Calculated properties

GGA-PBEsol predicts that tetragonal AlGaN₂ (P4̄m2, tetragonal) (3:3 superlattice) has a volume of 10.9 Å³/atom.